DFT results

[PET-OMat-S (machine-learned potential)] lanthanum titanium gallium oxide (La₂TiGaO₆) [P4/mmm]: shear modulus (Hill average) = 73.39 GPa, Young's modulus (Hill average) = 193.1 GPa, elastic constant C11 = 304.9 GPa, elastic constant C12 = 107.3 GPa, elastic constant C13 = 114.5 GPa, elastic constant C33 = 288.4 GPa
[DFT (PBE)] lutetium indium aluminum arsenide (LuInAl₂As₄) [P4/mmm], lattice fixed to that of ScInAl₂As₄: density of states within about 0.2 eV of the Fermi level = 0.305 states/eV per atom
[r²SCAN+rVV10] lutetium tantalum oxide (LuTaO₄) [Pnc2] (remark: doubtful: it relaxed to a cell whose proportions differ from the given one's by over 8%): electron effective mass = 2.80 electron masses
[DFT (PBEsol)] magnesium cadmium zinc selenide (MgCd₂ZnSe₄) [P3m1]: electron effective mass = 0.10 electron masses